r2SCAN meta-GGA predicts that CaBi2O5 [Pbca] has an average atomic basin volume of calcium from Bader analysis of 12.3 Å³, an average atomic basin volume of bismuth from Bader analysis of 17.4 Å³ and an average atomic basin volume of oxygen from Bader analysis of 15.1 Å³.
r2SCAN+SOC predicts that CaYAgS$_{3}$ [#63] has a r2SCAN gap with SOC of 2.02 eV.